Calculated properties

Al1 B1 Hg1 O6 Sn1 [R3] | SevenNet-l3i5 (machine-learned potential) (remark: doubtful: the cell and its end members may not have kept one structure) | ΔE_mix vs. R-3 HgB2SnO6 and R-3 HgAl2SnO6: 138.9 meV/atom